First-principles data

formula  space group  system  theory  remark  substitutional energy [eV]
GaB2P2Sb  P3m1  germanium atom occupying a phosphorus lattice site (next to 3 B and 1 Ga), 1 of 8 replaced  PET-OMat-S (machine-learned potential)  -  0.3
U3As4  I-43d  Hf substituting for U, 1 in 12  hybrid DFT (HSE06)  doubtful: it includes the strain energy of another functional's geometry  -0.5
Ba2CaAl2P4  P-1  Lu substituting for Ca, 1 in 4  DFT (PBEsol)  -  -0.3
Mg2ScCu  C2/m  Cd substituting for Mg (12-fold site), 1 in 16  DFT (r2SCAN)  -  -0.4